Within PBEsol, MgRbH$_2$F (#123) (remark: without LO-TO splitting) is found to have a top zone-centre optical mode of 1097 cm^-1.

Fr$_2$AsOCl$_4$F (#107) (-2.4% [001] uniaxial strain) was studied in PBEsol (remark: without LO-TO splitting), where its top zone-centre optical mode equals 836 cm^-1.

AgLaO$_3$ (#40) was studied in revPBE0 (remark: without LO-TO splitting), where its top zone-centre optical mode equals 627 cm^-1.

Nb$_5$Ta$_3$ (#123) was studied in PET-MAD-S 1.6 (machine-learned potential) (remark: without LO-TO splitting), where its top zone-centre optical mode equals 180 cm^-1.